Task: estimate the DFT (r2SCAN) result for the 119Sn Mössbauer parameters of Ag4Ba3Sn4 in #71.
Answer: mean isomer shift against CaSnO3 or SnO2 1.98 mm/s

Q: What does r2SCAN shifted to the HSE06 gap give for Ba3ThZr2O9 in P-3m1?
A: The refractive index at 589 nm (across c) is 2.03 and the refractive index at 589 nm (along c) is 2.04.

Task: estimate the DFT (r2SCAN) result for Fe3Pd2Rh3 in #71.
Answer: mean Bader charge (Fe) 0.73 e, mean Bader charge (Rh) -0.54 e and mean Bader charge (Pd) -0.29 e

Task: estimate the r2SCAN+U result for Ca2LaMn2O7 in #63.
Answer: mean Bader basin volume (Ca) 11.9 Å³, mean Bader basin volume (La) 16.9 Å³, mean Bader basin volume (Mn) 6.8 Å³ and mean Bader basin volume (O) 12.6 Å³

Q: What does r2SCAN+rVV10 give for C18H14Cl4N2O6 in P-1?
A: The electron density of states mass is 16 m_e, the effective density of conduction states at 300 K is 1.5e+21 per cm³, the distance to the next conduction band is 1.20 eV, the hole mass is 5.1 m_e, the hole density of states mass is 5.6 m_e and the effective density of valence states at 300 K is 3.3e+20 per cm³.

Task: estimate the DFT (r2SCAN) result for CoGa2LaRh in #11.
Answer: elastic constant (C46) -4.0 GPa

Q: What does DFT (r2SCAN) give for CuGe4Zr2 in #63?
A: The interband ε2 (3 eV) is 20 and the interband ε2 (5 eV) is 12.

Q: What does DFT (r2SCAN) give for CGaScTi2 in #123?
A: The volume is 15.3 Å³ per atom.

Q: What does r2SCAN+rVV10 give for Au2S3Si in #58?
A: The calculated band gap is 1.45 eV.

Task: estimate the DFT (r2SCAN) result for Hf2S3 in #12.
Answer: states at Fermi level with spin-orbit coupling 0.41 per eV per atom and cohesive energy with spin-orbit coupling 5.92 eV/atom

Q: What does DFT (r2SCAN) give for Cu3Ni4Zn2 in #12?
A: The volume is 11.2 Å³ per atom.

Q: What does r2SCAN+rVV10 shifted to the HSE06 gap give for AlBi2ClS4 in #12?
A: The refractive index at 589 nm (nearly perpendicular to the ab plane) is 3.02, the refractive index at 589 nm (at 8° from a) is 3.21 and the refractive index at 589 nm (along b) is 3.23.